DFT results

[ωB97M-V//ωB97X-D3(BJ)] e + GeCl2(NH3) → NH3 + GeCl2+ + 2e (dissociative ionization, gas phase) (remark: not checked against measurements): thermochemical threshold at 0 K = 10.97 eV
[ωB97M-V//ωB97X-D3(BJ)] appearance of Cl⁺ from gaseous AsFCl2 under electron impact (co-products: AsFCl + 2 e⁻) (remark: not checked against measurements): thermochemical threshold at 0 K = 16.29 eV
[r2SCAN-D4//ωB97X-D3(BJ)] gas-phase dissociative electron attachment e⁻ + Sn(OH)(acac) → Sn(acac) + OH⁻, acac: acetylacetonato (remark: not checked against measurements): thermochemical threshold at 0 K = 2.38 eV
[r2SCAN-D4//ωB97X-D3(BJ)] reaction HOBr(g) + e⁻ → OH(g) + Br⁻(g) (remark: not checked against measurements): thermochemical threshold at 0 K = -1.28 eV
[PBE0-D3(BJ)//ωB97X-D3(BJ)] gas-phase ion-pair formation e⁻ + ZnH(NEtMe) → ZnH⁻ + NEtMe⁺ (rearranged) + e⁻ (remark: not checked against measurements): thermochemical threshold at 0 K = 7.34 eV
[CCSD(T)//ωB97X-D3(BJ)] appearance of O⁺ from gaseous TeO2 under electron impact (co-products: TeO + 2 e⁻) (remark: not checked against measurements): thermochemical threshold at 0 K = 17.41 eV
[B2GP-PLYP-D3(BJ)//ωB97X-D3(BJ)] the gas-phase dissociative electron attachment e⁻ + Mo(iPrCp)2H2 → Mo(iPrCp)H2⁻ + iPrCp (remark: not checked against measurements; the double hybrid and the other functionals disagree; a ground state's spin is unsure): thermochemical threshold at 0 K = 4.53 eV
[B2GP-PLYP-D3(BJ)//ωB97X-D3(BJ)] gas-phase dissociative electron attachment e⁻ + ZnEt2(PMe3) → ZnEt(PMe3)⁻ (as loosely held pieces) + C2H5 (remark: not checked against measurements): thermochemical threshold at 0 K = 2.16 eV
[r2SCAN-D4//ωB97X-D3(BJ)] the gas-phase dissociative electron attachment e⁻ + Al(nPr)Cl → AlCl + nPr⁻ (remark: not checked against measurements): thermochemical threshold at 0 K = 1.60 eV
[ωB97M-V//ωB97X-D3(BJ)] gas-phase dissociative ionization e⁻ + MoO2(NMe2) → MoO2⁺ + NMe2 + 2 e⁻ (remark: not checked against measurements): thermochemical threshold at 0 K = 12.45 eV
[r2SCAN-D4//ωB97X-D3(BJ)] dissociative attachment of a free electron to RhI(CO)2 (gas phase, products Rh(CO)2⁻ and I) (remark: not checked against measurements): thermochemical threshold at 0 K = 0.53 eV
[ωB97M-V//ωB97X-D3(BJ)] the gas-phase dissociative electron attachment e⁻ + InCl(PH3) → In(PH3)⁻ + Cl (remark: not checked against measurements): thermochemical threshold at 0 K = 4.26 eV
[ωB97M-V//ωB97X-D3(BJ)] gas-phase dissociative ionization e⁻ + Ta(O)Me3 → TaMe3 + O⁺ + 2 e⁻ (remark: not checked against measurements; a ground state's spin is unsure; spin-contaminated): thermochemical threshold at 0 K = 22.33 eV
[ωB97M-V//ωB97X-D3(BJ)] gas-phase dissociative electron attachment e⁻ + HfCp2(OH) → HfCp(OH) + Cp⁻ (remark: not checked against measurements; spin-contaminated): thermochemical threshold at 0 K = 2.54 eV
[PBE0-D3(BJ)//ωB97X-D3(BJ)] gas-phase dissociative ionization e⁻ + GeCp2 → GeCp⁺ + Cp + 2 e⁻ (remark: not checked against measurements): thermochemical threshold at 0 K = 7.80 eV
[B2GP-PLYP-D3(BJ)//ωB97X-D3(BJ)] gas-phase dissociative ionization e⁻ + ReO3Me → ReO2Me + O⁺ + 2 e⁻ (remark: not checked against measurements): thermochemical threshold at 0 K = 20.40 eV